{"formula": "monoclinic NaTlUSe3", "sg": "P21/m", "xc": "r2SCAN+rVV10", "absolute local spin moment on U including SOC [μ_B]": 1.84, "spin contribution to the total magnetic moment with SOC [μB per formula unit]": 1.89}
{"formula": "Tl4HgPu3O12", "sg": "Im-3m", "xc": "r2SCAN", "absolute local spin moment on Pu including SOC [μ_B]": 1.83, "spin contribution to the total magnetic moment with SOC [μB per formula unit]": 5.64}
{"formula": "trigonal Ba3Bi2PuO9", "sg": "P-3m1", "xc": "r2SCAN", "absolute local spin moment on Pu including SOC [μ_B]": 2.02}
{"formula": "Th2PuSe3", "sg": "P-3m1", "xc": "r2SCAN+rVV10", "absolute local spin moment on Pu including SOC [μ_B]": 4.87}